Simulation summary

Task: estimate the DFT-PBEsol result for Li2CdSnTe2Se2 in Fmm2.
Answer: volume per atom 29 Å3/atom

Q: What does DFT-HSE06 give for monoclinic BiAlO3 in Cm, #8 (at the lattice parameters of BiGaO3)?
A: The mean distance to the closest neighbouring atom is 1.919 angstrom and the average distance from the Al site to its 5 nearest neighbors is 1.909 angstrom.

Q: What does DFT-PBEsol give for MoNi3 in Pmmm?
A: The E_f is 0.0 eV atom⁻¹.

Q: What does DFT-r2SCAN give for tetragonal Zn4As2IBr in I-4, #82?
A: The CBM effective mass is 0.14 m₀.

Task: estimate the DFT-PBEsol result for hexagonal ZrTiOSe in P-6m2, #187.
Answer: calculated band gap 0.0 eV

Q: What does PET-OMat-S (machine-learned potential) give for tetragonal TaPd2Cu in I4/mmm, #139?
A: The lowest optical-branch frequency at the BZ center (negative for an imaginary mode) is 136.6 1/cm.

Task: estimate the DFT-r2SCAN result for Mg3Hf3NiPd5 in Cmm2.
Answer: volume per atom 17 Å3/atom

Q: What does N12 give for tetragonal K2GeCl6 in I4/m, #87?
A: The direction-averaged optical dielectric constant is 2.843 and the n_avg (long-wavelength limit, mean over directions) is 1.686.